Computed values

crystal & symmetry & functional & ΔH$_{mix}$ relative to KBa$_2$BiO (P4/mmm) and KBa$_2$SbO (P4/mmm) [meV/atom] \\
\hline
K$_3$Ba$_6$BiSb$_2$O$_3$ & C2/m, no. 12 & DFT-PBEsol & 0.305 \\